With MACE-MPA-0 (machine-learned potential), we obtain for AuSrS₂ in #12 a lowest zone-centre optic mode frequency (negative when imaginary) of 28.14 cm-1.
With PET-OMat-S (machine-learned potential), we obtain for GaAlZnNiSc₄ in #160 a lowest zone-centre optic mode frequency (negative when imaginary) of 25.94 cm-1.
Calculations on RhCa₈ in #225 with PET-OMat-S (machine-learned potential) yield a lowest zone-centre optic mode frequency (negative when imaginary) of 58.36 cm-1.
Calculations on ordered Sr₀.₅Ca₀.₅CuAl₃ in #38 with PET-OMat-S (machine-learned potential) yield a lowest zone-centre optic mode frequency (negative when imaginary) of 96.77 cm-1.
With SevenNet-l3i5 (machine-learned potential), we obtain for Ru₄MoHf₅ in #123 a lowest zone-centre optic mode frequency (negative when imaginary) of 30.58 cm-1.
With r2SCAN+D3(BJ), we obtain for C₄H₁₀Br₂CuN₁₀ in #2 a lowest zone-centre optic mode frequency (negative when imaginary) of 58.09 cm-1.
Calculations on Ni₃PdFeMn₃ in #99 with MACE-MPA-0 (machine-learned potential) (remark: doubtful: it relaxed to a cell whose proportions differ from the given one's by over 8%) yield a lowest zone-centre optic mode frequency (negative when imaginary) of 85.38 cm-1.
Calculations on Al₂InBSb₄ in #115 with PET-OMat-S (machine-learned potential) yield a lowest zone-centre optic mode frequency (negative when imaginary) of 37.96 cm-1.